Simulation summary

Sc4GeS3 in No. 139, (100) facet by r2SCAN meta-GGA (remark: on (100), N next to Sc, H to Ge and Sc) -> r2SCAN activation energy for dissociation of adsorbed NH3 1.20 eV, kinetic barrier to dissociative adsorption of NH3 gas with the r2SCAN meta-GGA 0.29 eV, r2SCAN final-state (FS) energy of NH3 split into neighbouring adsorbates -0.10 eV, transition-state (TS) energy for NH3 splitting at the r2SCAN level 0.29 eV
Mg17Al11Sn in No. 8, (110) facet by r2SCAN meta-GGA (remark: on the MgAl side of (110), next to Mg) -> r2SCAN activation energy for dissociation of adsorbed NH3 1.32 eV, kinetic barrier to dissociative adsorption of NH3 gas with the r2SCAN meta-GGA 0.41 eV, r2SCAN final-state (FS) energy of NH3 split into neighbouring adsorbates -1.42 eV, transition-state (TS) energy for NH3 splitting at the r2SCAN level 0.406 eV
La3Tl in No. 221, (111) facet by r2SCAN meta-GGA (remark: on (111), next to La) -> r2SCAN activation energy for dissociation of adsorbed NH3 0.93 eV, kinetic barrier to dissociative adsorption of NH3 gas with the r2SCAN meta-GGA 0.19 eV, r2SCAN final-state (FS) energy of NH3 split into neighbouring adsorbates -1.59 eV, transition-state (TS) energy for NH3 splitting at the r2SCAN level 0.189 eV
HfTiC2 in No. 166, (10-14) facet by r2SCAN meta-GGA (remark: on (10−14), N next to Hf, H to C and Hf) -> r2SCAN activation energy for dissociation of adsorbed NH3 0.88 eV, transition-state (TS) energy for NH3 splitting at the r2SCAN level -0.028 eV
Y5P4Se in Immm, (010) surface by r2SCAN meta-GGA (remark: on (010), N next to Y, H to P and Y) -> r2SCAN activation energy for dissociation of adsorbed NH3 1.36 eV, kinetic barrier to dissociative adsorption of NH3 gas with the r2SCAN meta-GGA 0.36 eV, r2SCAN final-state (FS) energy of NH3 split into neighbouring adsorbates 0.36 eV, transition-state (TS) energy for NH3 splitting at the r2SCAN level 0.358 eV
Heusler Co2FeGe in Fm-3m, (110) surface by r2SCAN meta-GGA (remark: on (110), N next to Co and Fe, H to Co) -> r2SCAN activation energy for dissociation of adsorbed NH3 1.00 eV, kinetic barrier to dissociative adsorption of NH3 gas with the r2SCAN meta-GGA 0.23 eV, transition-state (TS) energy for NH3 splitting at the r2SCAN level 0.226 eV
Y5NiS4 in No. 12, (101) facet by r2SCAN meta-GGA (remark: on (101), N next to Y, H to Ni and Y) -> r2SCAN activation energy for dissociation of adsorbed NH3 0.73 eV, transition-state (TS) energy for NH3 splitting at the r2SCAN level -0.242 eV
SrCu4Si in No. 65, (110) facet by r2SCAN meta-GGA (remark: on the SrCu side of (110), N next to Sr, H to Cu and Sr) -> r2SCAN activation energy for dissociation of adsorbed NH3 0.64 eV, transition-state (TS) energy for NH3 splitting at the r2SCAN level -0.025 eV
PrMg6Si2 in No. 123, (112) facet by r2SCAN meta-GGA (remark: on (112), N next to Mg and Pr, H to Pr and Si) -> r2SCAN activation energy for dissociation of adsorbed NH3 1.12 eV, kinetic barrier to dissociative adsorption of NH3 gas with the r2SCAN meta-GGA 0.21 eV, transition-state (TS) energy for NH3 splitting at the r2SCAN level 0.206 eV
Mn3GaN in Pm-3m, (100) surface by r2SCAN meta-GGA (remark: on the MnGa side of (100), N next to Mn, H to Ga and Mn) -> r2SCAN activation energy for dissociation of adsorbed NH3 1.55 eV, kinetic barrier to dissociative adsorption of NH3 gas with the r2SCAN meta-GGA 0.58 eV, transition-state (TS) energy for NH3 splitting at the r2SCAN level 0.582 eV
CoCu3Ga6 in P3m1, (11-20) surface by r2SCAN meta-GGA (remark: on (11−20), N next to Co and Ga, H to Co) -> r2SCAN activation energy for dissociation of adsorbed NH3 1.30 eV, kinetic barrier to dissociative adsorption of NH3 gas with the r2SCAN meta-GGA 0.70 eV, transition-state (TS) energy for NH3 splitting at the r2SCAN level 0.7 eV
Ni2TaGa in Fm-3m, (110) surface by r2SCAN meta-GGA (remark: on (110), N next to Ta, H to Ni and Ta) -> r2SCAN activation energy for dissociation of adsorbed NH3 0.84 eV, r2SCAN final-state (FS) energy of NH3 split into neighbouring adsorbates -2.19 eV, transition-state (TS) energy for NH3 splitting at the r2SCAN level -0.669 eV
ScCoC2 in No. 129, (001) facet by r2SCAN meta-GGA (remark: on (001), nearest to C and Sc) -> r2SCAN activation energy for dissociation of adsorbed NH3 0.81 eV, transition-state (TS) energy for NH3 splitting at the r2SCAN level -0.01 eV, r2SCAN final-state (FS) energy of NH3 split into neighbouring adsorbates -0.27 eV
Ca2LaAu3 in No. 65, (010) facet by r2SCAN meta-GGA (remark: on (010), N next to Ca, H to Au and Ca) -> r2SCAN activation energy for dissociation of adsorbed NH3 0.89 eV, kinetic barrier to dissociative adsorption of NH3 gas with the r2SCAN meta-GGA 0.11 eV, r2SCAN final-state (FS) energy of NH3 split into neighbouring adsorbates -1.32 eV, transition-state (TS) energy for NH3 splitting at the r2SCAN level 0.105 eV
InMo3Te3 in No. 176, (10-10) facet by r2SCAN meta-GGA (remark: on (10−10), N next to In, H to Te) -> r2SCAN activation energy for dissociation of adsorbed NH3 2.28 eV, kinetic barrier to dissociative adsorption of NH3 gas with the r2SCAN meta-GGA 1.90 eV, transition-state (TS) energy for NH3 splitting at the r2SCAN level 1.898 eV
Tb2Ta2C3 in No. 12, (001) facet by r2SCAN meta-GGA (remark: on the C side of (001), N next to Tb, H to C and Tb) -> r2SCAN activation energy for dissociation of adsorbed NH3 0.48 eV, transition-state (TS) energy for NH3 splitting at the r2SCAN level -0.437 eV
HgPb3 in No. 123, (110) facet by r2SCAN meta-GGA (remark: on (110), N next to Pb, H to Hg) -> r2SCAN activation energy for dissociation of adsorbed NH3 2.14 eV, kinetic barrier to dissociative adsorption of NH3 gas with the r2SCAN meta-GGA 1.95 eV, transition-state (TS) energy for NH3 splitting at the r2SCAN level 1.955 eV
Sc2InS in P63/mmc, (10-10) surface by r2SCAN meta-GGA (remark: on (10−10), next to Sc) -> r2SCAN activation energy for dissociation of adsorbed NH3 0.90 eV, transition-state (TS) energy for NH3 splitting at the r2SCAN level -0.137 eV
CdIn2GeAs4 in I-42m, (102) surface by r2SCAN meta-GGA (remark: on (102), N next to Ge, H to As) -> r2SCAN activation energy for dissociation of adsorbed NH3 1.22 eV, kinetic barrier to dissociative adsorption of NH3 gas with the r2SCAN meta-GGA 0.13 eV, r2SCAN final-state (FS) energy of NH3 split into neighbouring adsorbates -0.51 eV, transition-state (TS) energy for NH3 splitting at the r2SCAN level 0.132 eV
NaCl-type lanthanum monobismuthide, (100) facet by r2SCAN meta-GGA (remark: on (100), N next to La, H to Bi and La) -> r2SCAN activation energy for dissociation of adsorbed NH3 1.65 eV, kinetic barrier to dissociative adsorption of NH3 gas with the r2SCAN meta-GGA 0.82 eV, r2SCAN final-state (FS) energy of NH3 split into neighbouring adsorbates 0.73 eV, transition-state (TS) energy for NH3 splitting at the r2SCAN level 0.817 eV
La4Ge7 in No. 20, (110) facet by r2SCAN meta-GGA (remark: on the second side of (110), N next to La, H to Ge and La) -> r2SCAN activation energy for dissociation of adsorbed NH3 0.89 eV, r2SCAN final-state (FS) energy of NH3 split into neighbouring adsorbates -0.75 eV, transition-state (TS) energy for NH3 splitting at the r2SCAN level -0.027 eV
ThSbSe in No. 129, (001) facet by r2SCAN meta-GGA (remark: on (001), N next to Th, H to Se) -> r2SCAN activation energy for dissociation of adsorbed NH3 1.82 eV, kinetic barrier to dissociative adsorption of NH3 gas with the r2SCAN meta-GGA 0.81 eV, r2SCAN final-state (FS) energy of NH3 split into neighbouring adsorbates 0.70 eV, transition-state (TS) energy for NH3 splitting at the r2SCAN level 0.807 eV
Tb3InS in No. 62, (103) facet by r2SCAN meta-GGA (remark: on (103), next to Tb) -> r2SCAN activation energy for dissociation of adsorbed NH3 0.68 eV, r2SCAN final-state (FS) energy of NH3 split into neighbouring adsorbates -3.37 eV, transition-state (TS) energy for NH3 splitting at the r2SCAN level -0.484 eV
Eu2Zn2P3 in C2/m, (10-1) surface by r2SCAN meta-GGA (remark: on (10−1), N next to Eu, H to Eu and P) -> r2SCAN activation energy for dissociation of adsorbed NH3 1.08 eV, kinetic barrier to dissociative adsorption of NH3 gas with the r2SCAN meta-GGA 0.28 eV, r2SCAN final-state (FS) energy of NH3 split into neighbouring adsorbates 0.12 eV, transition-state (TS) energy for NH3 splitting at the r2SCAN level 0.277 eV